Calculated properties

Y in place of Zr paired with a vacancy of O at the 180° domain wall on (010) in polar orthorhombic (Pca21) ZrO2, with the tetragonal pattern reversed and the polar layers in register, which is locally Pbca, charge +1, defect at (0, 0, 0) and (-0.25, -0.25, 0.25) of the non-polar parent's cell, 3-fold O site, one defect per 54 Å² of wall, wall moving with oxygen crossing the cation plane; r2SCAN on r2SCAN+rVV10 geometries (remark: not checked against measurements); energy barrier for moving the defect-free domain wall over the same wall area: 0.688 eV
V_O at the 180° (010) DW in polar o-phase Hf0.5Zr0.5O2 (Pca2_1), with the tetragonal pattern kept and the polar layers in register, cations ordered in planes that alternate along c, charge +2, defect at (0.25, 0.25, 0.25) of the non-polar parent's cell, 4-fold O site, one defect per 53 Å² of wall, wall moving with oxygen staying in its cation tetrahedron; LDA on r2SCAN+rVV10 geometries (remark: not checked against measurements); energy barrier for moving the defect-free domain wall over the same wall area: 0.080 eV
polar orthorhombic Pca2₁ HfO2 with La on an Hf site paired with a vacant O site at the 180° domain wall on (010), with the tetragonal pattern kept and the polar layers in register, charge +1, defect at (0, 0, 0) and (0.25, -0.25, -0.25) of the non-polar parent's cell, 3-fold O site, one defect per 53 Å² of wall, wall moving with oxygen staying in its cation tetrahedron; r2SCAN+rVV10 (remark: not checked against measurements); energy barrier for moving the defect-free domain wall over the same wall area: 0.264 eV
180° domain wall on (010) in ferroelectric orthorhombic Pca2_1 Hf0.5Zr0.5O2 with La substituted for Hf at the wall, with the tetragonal pattern reversed and the polar layers in register, which is locally Pbca, cations ordered in planes that alternate along c, charge -1, defect at (0, 0, 0) of the non-polar parent's cell, one defect per 53 Å² of wall, wall moving with oxygen crossing the cation plane; HSE06 on r2SCAN+rVV10 geometries (remark: not checked against measurements); energy barrier for moving the defect-free domain wall over the same wall area: 0.849 eV